Calculated properties

At the HISS level, In4As3N in Pm-3m, cubic (remark: doubtful: the cell and its end members may not have kept one structure) shows a mixing energy relative to InN and InAs in the Fm-3m structure of 355.6 meV atom⁻¹.